Computed values

We ran DFT (r2SCAN) on Ba2Zn4Ga (P21/m) (remark: metallic, and in good metals electrons carry most of the heat) and found that its K/μ is 3.17, its v$_{l}$ is 2.91 km/s, its transverse wave speed c$_{T}$ is 1.37 km/s, its average sound velocity is 1.54 km/s, its Debye temp. is 156 K and its minimum lattice thermal conductivity is 0.36 W/mK.